DFT results

Ti2N2BrF (P2_1/m)
functional: r2SCAN+rVV10
bulk elastic modulus: 53 GPa

T-lanthanum cuprate (I4/mmm)
functional: r2SCAN+rVV10
maximum magnetic moment on an individual atom: 0.50 μB
saturation magnetisation μ_0M_s: 0.00 T
lowest energy among non-FM spin configurations, referenced to FM: -94 meV per magnetic atom
experiment: La2CuO4 (Cmce): ordered moment 0.5 μB (for Cu, neutron diffraction)

NiCuS4 (P2/m)
functional: DFT (PBE)
E_form: -0.18 eV per atom

CdI2-type iron(II) bromide (P-3m1)
functional: r2SCAN+rVV10
density ρ: 4.79 g/cm3
formation energy ΔE_cp relative to the most competing phases: -69 meV per atom
atomisation energy per atom: 3.33 eV per atom
experiment: density 4.64 g/cm³ (298 K), cohesive energy 3.09 eV per atom (heats of formation)